Calculations on the (010) face of Ba2Ir5B4 in Fmmm with r²SCAN yield an electron work function of 2.3 eV. With r²SCAN, we obtain for the (001) surface of Nd3NSe3 in Pnma a γ_surf of 0.4 J/m². With r²SCAN, we obtain for LaMg5Ir2 in Immm a net magnetic moment μ of 0.0 μB/atom. With r²SCAN, we obtain for Hf6NiSb2 in P-62m a modulus of rigidity of 78 GPa and a modulus of elasticity of 196 GPa. Calculations on the (11-20) face of Fe2Co2Ge in R-3m with r²SCAN yield an electron work function of 4.7 eV. With r²SCAN+rVV10, we obtain for CdSbSe2Cl in Pnma a modulus of rigidity of 16 GPa and a modulus of elasticity of 43 GPa. Calculations on Sn3Se4 in Pbam (temperature: 300) with r²SCAN+rVV10 (remark: without scattering by electrons) yield a max. principal κL (300 K, BTE, r2SCAN) of 1.82 W/(m K), a direction-averaged phonon thermal conductivity of the isotopically pure crystal at 300 K from the Boltzmann transport equation with r2SCAN of 1.12 W/(m K), an a-axis lattice thermal conductivity at 300 K (r2SCAN, phonon BTE) of 0.78 W/(m K), a component of the lattice thermal conductivity tensor along b at 300 K (DFT-r2SCAN, BTE) of 0.73 W/(m K) and a c-axis lattice thermal conductivity at 300 K from the Boltzmann transport equation with r2SCAN of 1.82 W/(m K). With r²SCAN+rVV10, we obtain for Ag2PbF8 in C2/m a net magnetic moment μ of 0.0 μB/atom. With optB86b-vdW, we obtain for TaMoSe4 in P-6m2 a V/N of 21 Å³ per atom. With r²SCAN, we obtain for the (001) face of SrPd3P2 in C2/m an electron work function of 2.1 eV. Calculations on Li2Ti4O9 in P-3c1 with HSE06, of the electrons alone, at long wavelengths yield a birefringence Δn of 0.107 and an index of refraction (n) of 2.196. Calculations on K2SiN2 in Ibam with r²SCAN yield a max. principal κL (300 K, BTE, r2SCAN) of 18.26 W/(m K). With Meep, on r²SCAN with the gap of HSE06, we obtain for ordered In1.5Ga0.5O3 in R-3 a flat-lens zone efficiency at λ = 532 nm of 27.2 %. Calculations on Bi4As3Se in Pm with the Boltzmann equation for a metal (on r²SCAN's electron-phonon coupling, with PBEsol's spin-orbit correction) yield a conduction-electron mean free path at 300 K calculated with r2SCAN plus any correction for spin-orbit interaction of 2.6 nm, a r2SCAN electron-phonon resistivity at 300 K, SOC-corrected where applicable of 117.34 uOhm cm, a ρ(300 K) for 8 nm × 8 nm wire (r2SCAN, SOC-corrected where applicable) of 102.3 uOhm cm, an electron transport relaxation time τtr at 300 K (Drude model, r2SCAN, incl. any SOC correction) of 3.2 fs, an electrical resistivity anisotropy ratio (max/min) of 1.81 and a phonon-limited resistivity along the most conductive direction at 300 K of 83.95 uOhm cm. Calculations on defect chalcopyrite cadmium aluminum selenide with r²SCAN yield an electronic contribution to the dielectric constant from r2SCAN of 5.52. Calculations on Ga4GeSb2Te in I-42m with G0W0 from r²SCAN, with spin-orbit coupling where it matters, averaged at 300 K, over all directions yield a G₀W₀ mean hole effective mass mh* of 0.293 m_e. With r²SCAN, we obtain for Tb2RhAl3 in R-3m a theoretical density of 7.28 g/cm3, a ΔE vs. competing phases of 21 meV atom⁻¹ and a total density of states (TDOS) at EF of 0.51 per eV per atom. Calculations on LaRuSi3 in I4mm with GGA-PBEsol yield a theoretical density of 6.08 g/cm3, a ΔE vs. competing phases of -14 meV atom⁻¹ and a total density of states (TDOS) at EF of 0.38 per eV per atom. Calculations on LiNbO3-type ZnTiO3 in R3c with vdW-DF3-opt2 yield a V/N of 10 Å³ per atom. With r²SCANh, we obtain for BiInO2 in P63/mmc a V/N of 17 Å³ per atom. Calculations on La2ZnTi3O10 in I-4m2 with G0W0 with spin-orbit coupling yield a computed bandgap of 4.0 eV. Calculations on AuCdIn in F-43m with r²SCAN yield a V/N of 23 Å³ per atom. Calculations on SrTa4O10 in P1 with Boltzmann equation in r²SCAN yield a proportion of the phonon thermal conductivity due to interband tunnelling at 300 K in r2SCAN of 7.21 %, a κL,max/κL,min at 300 K (r2SCAN, BTE) of 1.49, a lattice contribution to the thermal conductivity along the least conducting axis at 300 K, calculated by solving the BTE with the r²SCAN functional of 4.01 W/(m K), a r2SCAN average phonon linewidth-to-frequency ratio at 300 K of 1.8 % and an average κL at 300 K (BTE, r2SCAN) of 5.04 W/(m K). With r²SCAN+U, we obtain for Mn5VO8 in C2/m a highest magnetic moment on any atom of 4.23 Bohr magnetons, a saturation magnetization of 0.29 T and an energetic preference for ferromagnetism over the lowest-lying alternative ordering of -34 meV per magnetic atom. With r²SCAN, we obtain for Ce3BiO4 in P4/mmm a computed bandgap of 0.0 eV. With r²SCAN, we obtain for BaPtGaSn2 in I4mm a V/N of 25 Å³ per atom. Calculations on chalcopyrite ZnSiSb2 (temperature: 300) with GGA-PBEsol yield a PBEsol phonon thermal conductivity in the c direction at 300 K from the Boltzmann transport equation of 16.11 W/(m K). Calculations on Mg2In3CrS8 in R-3m with HSE06 yield a computed bandgap of 2.6 eV. With r²SCAN, from the optical spectrum, we obtain for BaOsSi in P4/nmm a free-carrier plasma energy of 2.27 eV. With r²SCAN, we obtain for YGaTeO6 in P-31c a max. principal κL (300 K, BTE, r2SCAN) of 11.61 W/(m K) and a lattice thermal conductivity enhancement on isotopic purification at 300 K (r2SCAN) of 0.79 %. With at 0 K, r²SCAN, we obtain for wurtzite BeO in P63mc a largest clamped electro-optic coefficient of 1.38 pm/V, a maximum clamped n³r/ε (ε along the applied field) of 0.95 pm/V and a n³r^S in the optimum orientation of 7.13 pm/V. Calculations on the (11-20) face of NaLi2Pb3 in P6/mmm with r²SCAN yield a γ_surf of 0.4 J/m².